Formula, Space group, Theory, Remark, Result
Ba1 Bi2 Ca2, #164, ωB97X, -, calculated smallest valence-to-conduction band gap at the same k-point 5.334 eV
Mo1 Sn1 W1, #139, LDA (VWN), -, electronic density of states near the Fermi level (within about 0.2 eV) 0.356 states/eV per atom
C1 Ga1 Nb1 Ti1, #186, PBEsol+DMFT, -, calculated VBM–CBM gap 0.00 eV
Ba2BiO6, Fm-3m, LDA, "doubtful: a missing or small moment may come from starting with too little spin, or none", electronic density of states near the Fermi level (within about 0.2 eV) 1.483 states/eV per atom